Calculated properties

According to r2SCAN+SOC, the monoclinic Ti2IrSi2(010) surface [#12] (7.7 Å film) (remark: doubtful: it includes the strain energy of another functional's geometry) has a surface formation energy of 2.39 J m-2. At the r2SCAN+rVV10 level, the (010) surface of NbW [Cmmm] (4.5 Å film) shows a surface formation energy of 3.03 J m-2. At the HISS level, the monoclinic Mo5Ag(100) surface [#10] (8.0 Å film) (remark: doubtful: it includes the strain energy of another functional's geometry) shows a surface formation energy of 3.13 J m-2. According to optB88-vdW, the orthorhombic LaCrS3(001) surface [#62] (19.4 Å film) (remark: doubtful: it includes the strain energy of another functional's geometry) has a surface formation energy of 1.07 J m-2. According to r2SCAN meta-GGA, the (110) surface of GaSn2Sb [I-42d] (9.0 Å film) has a surface formation energy of 0.63 J m-2. According to HISS, the (001) surface of AgAl [Fd-3m] (8.0 Å film) (remark: doubtful: it includes the strain energy of another functional's geometry) has a surface formation energy of 1.06 J m-2. At the PET-OMat-S (machine-learned potential) level, the rhombohedral PdAu2(10-11) surface [#166] (6.1 Å film) shows a surface formation energy of 1.15 J m-2. At the HISS level, the tetragonal Sc5Au4In(110) surface [#123] (9.5 Å film) (remark: doubtful: it includes the strain energy of another functional's geometry) shows a surface formation energy of 1.23 J m-2.